Simulation summary

Formula & Case & Method & Remark & ΔE$_{seg}$ (reference: same defect in bulk NiAl, negative = segregation favored) [eV] \\
\hline
diffusion of the pair of substitutional Si and a vacancy on Ni sites along the Σ5 (310)[001] symmetric tilt grain boundary in CsCl-type NiAl & - & DFT-r2SCAN & not checked against measurements; the defect's lowest form includes an antisite, and might come apart & -1.55 \\
diffusion of the pair of substitutional Cl and a vacancy on Ni sites along the coincidence interface of NiAl(110) with Si-terminated 3C-SiC(111) & matched at 10:14 surface cells, rotated by 10.9°, SiC strained by 1.4% and -0.6% & DFT-r2SCAN & this method missed its lab check; an idealized interface & -2.78 \\